When lithium at the hafnium position (LiHf) in baddeleyite-type hafnium oxide (total magnetic moment 2 μB for q = +1 and 1 μB for q = 0) is calculated with r²SCAN (remark: the same atoms are lower as another defect; one charge would lose its carrier to a band; from an extrapolated curve; such values missed their lab check), the relaxation energy in charge state +1, from the equilibrium geometry of charge state 0 is 0.79 eV and the Huang–Rhys factor in charge state +1, starting from the geometry of charge state 0 is 23.